Computed values

BiSSbTe₂, nanosheet, +4.5% equibiaxial in-plane strain; HSE06@PBE (remark: doubtful); electron affinity (EA) 4.9 eV
19H-SiC (P3m1), +1.2% biaxial strain in the (0001) plane; DFT-PBE; calculated energy band gap 1.9 eV [lab value: unstrained SiC (3C): band gap 2.3 eV (indirect; same value listed for 0 K and room temperature)]
PbZnSe2 (P63mc); DFT-PBEsol; effective mass of electrons 0.86 m_e
Mo₂S₃Se, nanosheet; GFN1-xTB (tight binding); effective mass of electrons 0.55 m_e
As₃GaIn₂ (I-4m2); PET-MAD-S 1.6 (machine-learned potential); formation energy -0.4 eV atom⁻¹
AlGa₃In₂N₆ (Cm), biaxially strained by -1.5% in the (100) plane; GFN1-xTB (tight binding); atomic volume 14 A^3/atom
Ta3CN2 (Amm2), +0.5% biaxial strain in the (010) plane; DFT-PBE; atomic volume 12 A^3/atom
FeLiO₈S₂ (C2/m), biaxially strained by -0.75% in the (100) plane; SevenNet-l3i5 (machine-learned potential); atomic volume 12 A^3/atom
AlGaNP (Cm), biaxially strained by +1.6% in the (001) plane; DFT-PBEsol; calculated Eg (direct) 0.199 eV
GeHfO₆Si (P2); SevenNet-l3i5 (machine-learned potential) (remark: without LO-TO splitting); maximum zone-center phonon frequency (no LO-TO splitting) 1055 cm-1
HfTaC2 (P4/mmm); DFT-r2SCAN; atomic volume 12 A^3/atom
B₃InN₄ (Imm2); r2SCAN+D3(BJ); calculated Eg (direct) 0.748 eV